Computed values

| crystal | space group | case | theory | mean outward relaxation of the nearest neighbours around the defect [Å] | maximum host-atom displacement Δr$_{max}$ [Å] |
|---|---|---|---|---|---|
| cubic AuSn$_{2}$ | Fm$\bar{3}$m, no. 225 | $\mathrm{V_{Au}}^{×}$, 24-atom host supercell | DFT-PBEsol | -0.152 | 0.152 |
| rhombohedral Ga$_{2}$Al$_{3}$Sb$_{5}$ | R3m, no. 160 | $\mathrm{Sb_{Ga}}^{×}$ (site 1 of 2), 30-atom host supercell | DFT-PBE | 0.258 | 0.315 |
| cubic Li$_{3}$Ag | Fm$\bar{3}$m, no. 225 | $\mathrm{Li_{Ag}}^{×}$, 32-atom host supercell | DFT-r2SCAN | 0.080 | 0.080 |
| orthorhombic BeNi$_{3}$Al$_{2}$ | Cmmm, no. 65 | $\mathrm{Al_{Ni}}^{×}$ (12-fold site), 24-atom host supercell | DFT-PBE | 0.053 | 0.241 |
| Na2SeO4 | Fddd | neutral Na-on-Se antisite, 28-atom cell | DFT-PBEsol | 0.399 | 0.569 |
| R8 Si | R$\bar{3}$, no. 148 | $\mathrm{V_{Si}}^{×}$ (site 1 of 2), 32-atom host supercell | DFT-PBEsol | -0.401 | 1.140 |
| tetragonal In$_{2}$PSb | P$\bar{4}$m2, no. 115 | $\mathrm{In_{P}}^{×}$, 32-atom host supercell | DFT (LDA) | 0.159 | 0.205 |
| trigonal GaAl$_{2}$Sb$_{3}$ | P3m1, no. 156 | $\mathrm{V_{Sb}}^{×}$ (next to 4 Al), 24-atom host supercell | DFT-PBEsol | -0.340 | 0.726 |
| trigonal Sn$_{2}$Ge$_{3}$Si$_{7}$ | P3m1, no. 156 | $\mathrm{V_{Ge}}^{×}$ (site 1 of 3), 36-atom host supercell | DFT-r2SCAN | -0.261 | 0.604 |
| NbRu2Al | Fm-3m | neutral Al-on-Ru antisite, 32-atom cell | DFT-r2SCAN | 0.037 | 0.043 |
| cubic K$_{2}$MoO$_{4}$ | Fd$\bar{3}$m, no. 227 | $\mathrm{V_{Mo}}^{×}$, 28-atom host supercell | DFT-r2SCAN | -0.478 | 0.478 |
| ZrTiN2 | C2/m | neutral Ti vacancy (site 1 of 2), 24-atom cell | DFT-PBEsol | 0.130 | 0.138 |
| trigonal Mo$_{2}$Se$_{3}$Te | P3m1, no. 156 | $\mathrm{V_{Se}}^{×}$ (site 3 of 3), 24-atom host supercell | PBE+D3(BJ) | -0.056 | 0.072 |
| Be2ZnCd3Te6 | P1 | neutral Zn-on-Be antisite (site 2 of 2), 36-atom cell | DFT-PBEsol | 0.152 | 0.162 |
| triclinic InGa$_{3}$Al$_{2}$P$_{2}$As$_{4}$ | P1, no. 1 | $\mathrm{P_{As}}^{×}$ (site 4 of 8), 24-atom host supercell | DFT-PBEsol | -0.061 | 0.069 |
| CuPt-ordered InGaP$_{2}$ | R3m, no. 160 | $\mathrm{Ga_{In}}^{×}$, 28-atom host supercell | DFT-PBEsol | -0.140 | 0.148 |
| CoCu | R-3m | neutral Cu vacancy, 32-atom cell | DFT-PBEsol | -0.038 | 0.053 |
| hexagonal WMoTe$_{4}$ | P$\bar{6}$m2, no. 187 | $\mathrm{V_{W}}^{×}$, 24-atom host supercell | rev-vdW-DF2 | -0.079 | 0.267 |
| orthorhombic Ti$_{4}$CN$_{3}$ | Cmmm, no. 65 | $\mathrm{V_{N}}^{×}$ (site 1 of 2), 32-atom host supercell | DFT-r2SCAN | 0.093 | 0.114 |
| HfZrTiN3 | Imm2 | neutral N vacancy (site 1 of 3), 30-atom cell | DFT-r2SCAN | 0.053 | 0.116 |
| D019 Ti3Sn | P63/mmc | neutral Sn vacancy, 24-atom cell | DFT-PBEsol | -0.012 | 0.039 |
| tetragonal SrCo$_{2}$As$_{2}$ | I4/mmm, no. 139 | $\mathrm{V_{As}}^{×}$, 25-atom host supercell | DFT-PBEsol | -0.013 | 0.091 |
| YCo2Ge2 | I4/mmm | neutral Co-on-Ge antisite, 25-atom cell | DFT-PBEsol | -0.090 | 0.096 |
| monoclinic Hf$_{2}$TiS$_{6}$ | C2/m, no. 12 | $\mathrm{Ti_{Hf}}^{×}$, 27-atom host supercell | r2SCAN+D3(BJ) | -0.077 | 0.080 |
| orthorhombic Nb$_{3}$Mo$_{5}$N$_{8}$ | Pmm2, no. 25 | $\mathrm{V_{N}}^{×}$ (site 1 of 4), 32-atom host supercell | DFT-PBE | 0.012 | 0.060 |
| monoclinic Cu$_{2}$InAlO$_{4}$ | C2/m, no. 12 | $\mathrm{V_{O}}^{×}$ (next to 2 Al, 1 Cu and 1 In), 32-atom supercell, -0.5% in-plane biaxial strain, (001)-oriented in the ordered crystal's frame | DFT-PBEsol | -0.099 | 0.829 |
| Na2Te | Fm-3m | neutral Na-on-Te antisite, 24-atom cell | DFT-PBEsol | 0.159 | 0.159 |
| tetragonal SnSiGe$_{2}$ | I$\bar{4}$2d, no. 122 | $\mathrm{Si_{Ge}}^{×}$, biaxially strained by -3% in the (001) plane, cell of 32 atoms | DFT-PBEsol | -0.035 | 0.040 |
| monoclinic InGa$_{2}$As$_{3}$ | Cm, no. 8 | $\mathrm{V_{Ga}}^{×}$, 30-atom host supercell | DFT-PBE | -0.243 | 0.301 |
| HfCo4Al8 | C2/m | neutral Co vacancy, 26-atom cell | DFT-PBEsol | 0.000 | 0.076 |
| monoclinic WMoGe$_{2}$Si$_{2}$ | C2/m, no. 12 | $\mathrm{V_{Mo}}^{×}$, 36-atom host supercell | DFT-PBEsol | -0.043 | 0.064 |
| rhombohedral Co$_{4}$GeSi$_{3}$ | R3, no. 146 | $\mathrm{Si_{Co}}^{×}$ (next to 6 Co, 1 Ge and 6 Si), 32-atom host supercell | DFT-PBEsol | 0.020 | 0.180 |